DFT results

monoclinic Y5SnTe5 (C2/m, No. 12), compare: mixture | RPBE against the same mixture relaxed again | RPBE energy relative to the mixture of competing phases: -8 meV per atom
Ti2Ta4Al7 (R-3m), compare: mixture | RPBE against the same mixture relaxed again | RPBE energy relative to the mixture of competing phases: 44 meV per atom